Calculated properties

2H-NiCsF$_{3}$; r2SCAN+DMFT at 600 K, paramagnetic; largest unscreened (instantaneous) local moment along one axis within DMFT 1.95 μB; largest long-lived local moment of the paramagnet along a single axis from dynamical mean-field theory 1.93 μB; PM-phase electronic gap within DMFT 8.07 eV
alpha-AgK$_{2}$F$_{4}$; r2SCAN+DMFT at 600 K, paramagnetic; largest unscreened (instantaneous) local moment along one axis within DMFT 0.95 μB; largest long-lived local moment of the paramagnet along a single axis from dynamical mean-field theory 0.90 μB; PM-phase electronic gap within DMFT 3.8 eV
FeTi2O2(PO4)2 (P21/c); PBEsol+DMFT at 600 K, paramagnetic; largest unscreened (instantaneous) local moment along one axis within DMFT 3.88 μB; largest long-lived local moment of the paramagnet along a single axis from dynamical mean-field theory 3.90 μB; PM-phase electronic gap within DMFT 1.5 eV
In$_{3}$VO$_{6}$ (indium vanadium oxide) (R$\bar{3}$, No. 148); r2SCAN+DMFT at 600 K, paramagnetic; largest unscreened (instantaneous) local moment along one axis within DMFT 2.13 μB; largest long-lived local moment of the paramagnet along a single axis from dynamical mean-field theory 1.95 μB